Simulation summary

1. strontium indium oxide [No. 40], +0.75% (001) biaxial strain: PET-OMAD-S+D3(BJ) (machine-learned potential) E(ε) − E(0) 0.669 meV atom⁻¹, mean in-plane normal stress in the tension-positive convention 0.823 GPa
2. MnP-type zirconium monotelluride [No. 62], shear strain of +3% between the [010] and [001] directions: PET-MAD-S 1.6 (machine-learned potential) E(ε) − E(0) 2.669 meV atom⁻¹, shear stress component 1.134 GPa
3. Sr2MgH6 [P-3m1], -1% uniaxial strain along [11-20]: PET-MAD-S 1.6+D3(BJ) (machine-learned potential) E(ε) − E(0) 0.348 meV atom⁻¹, uniaxial normal stress (compression negative) -0.946 GPa
4. FeRh2S4 [P-1], +1% uniaxial strain along [001]: PET-OMat-S (machine-learned potential) E(ε) − E(0) 0.684 meV atom⁻¹, uniaxial normal stress (compression negative) 1.288 GPa
5. dicalcium stannate [No. 55], +1% (100) biaxial strain: rigid-ion Morse (force field) E(ε) − E(0) 2.015 meV atom⁻¹, mean in-plane normal stress in the tension-positive convention 2.429 GPa
6. Pb3CdS2Se2 [No. 160], -1.5% (11-20) biaxial strain: PET-OMAD-S (machine-learned potential) E(ε) − E(0) 2.708 meV atom⁻¹, mean in-plane normal stress in the tension-positive convention -1.175 GPa
7. Sc2VAsO8 [No. 38], +2.25% (001) biaxial strain: PET-OMat-S (machine-learned potential) E(ε) − E(0) 6.800 meV atom⁻¹, mean in-plane normal stress in the tension-positive convention 3.504 GPa
8. antifluorite dimagnesium germanide, -1% (111) biaxial strain: vdW-DF2 E(ε) − E(0) 1.577 meV atom⁻¹, mean in-plane normal stress in the tension-positive convention -1.099 GPa